| formula | symmetry | theory | result |
|---|---|---|---|
| AuSn | Cmcm | r2SCAN meta-GGA | number of electrons in occupied 5d states per Au atom 9.6; mean energy of the filled gold 5d states measured from the Fermi level -5.00 eV; number of electrons in occupied 5s states per Sn atom 1.7; mean energy of the filled tin 5s states measured from the Fermi level -6.89 eV; number of electrons in occupied 5p states per Sn atom 2.5; mean energy of the filled tin 5p states measured from the Fermi level -3.64 eV |
| NbTe4I | P21/c | r²SCAN+rVV10 | number of electrons in occupied 4d states per Nb atom 4.4; number of electrons in occupied 5s states per Te atom 1.9; occupied Te 5s band centre relative to the VBM -10.85 eV; number of electrons in occupied 5p states per Te atom 4.0; occupied Te 5p band centre relative to the VBM -2.61 eV; number of electrons in occupied 5p states per I atom 5.4 |
| Ca₂Ni₂Au | Immm, #71 | r2SCAN meta-GGA | number of electrons in occupied 3d states per Ni atom 9.1; mean energy of the filled nickel 3d states measured from the Fermi level -1.44 eV; number of electrons in occupied 5d states per Au atom 9.8; mean energy of the filled gold 5d states measured from the Fermi level -5.04 eV |
| C₁₅H₁₁Cl₂NO₄ | P-1, #2 | r²SCAN+rVV10 | number of electrons in occupied 2p states per N atom 1.8; occupied N 2p band centre relative to the VBM -8.26 eV; number of electrons in occupied 3p states per Cl atom 5.1; occupied Cl 3p band centre relative to the VBM -2.86 eV |
| RbMnAtO6 | P312 | r2SCAN meta-GGA | number of electrons in occupied 2p states per O atom 4.8; occupied O 2p band centre relative to the VBM -2.14 eV |
| La₂Pt₅B | I4mm, #107 | r2SCAN meta-GGA | number of electrons in occupied 5d states per La atom 2.0; mean energy of the filled lanthanum 5d states measured from the Fermi level -3.56 eV; number of electrons in occupied 4f states per La atom 0.2; mean energy of the filled lanthanum 4f states measured from the Fermi level -2.70 eV; number of electrons in occupied 5d states per Pt atom 8.9; mean energy of the filled platinum 5d states measured from the Fermi level -3.43 eV |
| NiPd5Ga2 | Pbam | r2SCAN meta-GGA | number of electrons in occupied 4p states per Ga atom 2.0; mean energy of the filled gallium 4p states measured from the Fermi level -4.04 eV |
| RbTl2GeS3 | C2/m | r²SCAN+rVV10 | number of electrons in occupied 4p states per Rb atom 6.0; occupied Rb 4p band centre relative to the VBM -10.78 eV; number of electrons in occupied 6s states per Tl atom 1.9; occupied Tl 6s band centre relative to the VBM -4.52 eV; number of electrons in occupied 6p states per Tl atom 0.9; number of electrons in occupied 4s states per Ge atom 1.2 |
| SrGeP | P4/nmm, #129 | r²SCAN+rVV10 | number of electrons in occupied 4s states per Ge atom 1.6; mean energy of the filled germanium 4s states measured from the Fermi level -8.19 eV; number of electrons in occupied 4p states per Ge atom 2.6; number of electrons in occupied 3p states per P atom 4.4; mean energy of the filled phosphorus 3p states measured from the Fermi level -2.32 eV |
| FeCo₅Ga₆ | Immm, #71 | r2SCAN meta-GGA | number of electrons in occupied 4p states per Ga atom 2.4; mean energy of the filled gallium 4p states measured from the Fermi level -4.61 eV |
| CaHfPd₆ | P4/mmm, #123 | r2SCAN meta-GGA | number of electrons in occupied 5d states per Hf atom 2.7; mean energy of the filled hafnium 5d states measured from the Fermi level -3.14 eV; number of electrons in occupied 4d states per Pd atom 9.4; mean energy of the filled palladium 4d states measured from the Fermi level -2.61 eV |
| BaIr₃Sn₂ | P6/mmm, #191 | r2SCAN meta-GGA | number of electrons in occupied 5p states per Ba atom 6.0; mean energy of the filled barium 5p states measured from the Fermi level -13.12 eV; number of electrons in occupied 5d states per Ir atom 8.3; mean energy of the filled iridium 5d states measured from the Fermi level -2.30 eV; number of electrons in occupied 5s states per Sn atom 1.4; mean energy of the filled tin 5s states measured from the Fermi level -8.35 eV |